Computed values

With r²SCAN+rVV10, we obtain for sulfur-site phosphorus (next to 3 Ta) in S2Se2TaW [P3m1, no. 156] (25% P) a DOS near EF (about ±0.4 eV) of 0.319 states/eV per atom.
With PBE, we obtain for C5Ta4Zr [C2/m, no. 12] a DOS near EF (about ±0.4 eV) of 0.294 states/eV per atom.
Calculations on copper-site lithium in θ-Al2Cu (1 in 8) with rVV10 yield a DOS near EF (about ±0.4 eV) of 0.341 states/eV per atom.
Calculations on a neutral copper vacancy in fcc copper (27-atom cell) with AM05 yield a DOS near EF (about ±0.4 eV) of 0.269 states/eV per atom.
With r²SCAN, we obtain for Hf6InN8Zr [I4/mmm, no. 139] a DOS near EF (about ±0.4 eV) of 0.290 states/eV per atom.
Calculations on a neutral Se vacancy (site 4 of 4) in TaNb3Se8 [P2/m] (24-atom cell) with WC yield a DOS near EF (about ±0.4 eV) of 0.618 states/eV per atom.
Calculations on GeSbScTe4 [R3m, no. 160] with r²SCAN+rVV10 yield a DOS near EF (about ±0.4 eV) of 0.123 states/eV per atom.
With r²SCAN, we obtain for indium-site tin (next to 4 P) in BiGa2In2P3 [Cm, no. 8] (25% Sn) a DOS near EF (about ±0.4 eV) of 0.182 states/eV per atom.
With optB88-vdW, we obtain for silicon-site indium in fluorite-type cobalt disilicide [Fm-3m, no. 225] (1 in 16) a DOS near EF (about ±0.4 eV) of 0.391 states/eV per atom.
Calculations on strontium-site lanthanum in Bi2Sr2Zn [Ibam, no. 72] (12.5% La) with vdW-DF yield a DOS near EF (about ±0.4 eV) of 0.196 states/eV per atom.
Calculations on neutral interstitial lithium in Ba2NbO6Zr [P4/mmm, no. 123] (30-atom cell) with r²SCAN yield a DOS near EF (about ±0.4 eV) of 0.226 states/eV per atom.
Calculations on nickel-site iron in NbNiSi [F-43m, no. 216] (1 in 8) with rVV10 (remark: doubtful) yield a DOS near EF (about ±0.4 eV) of 0.698 states/eV per atom.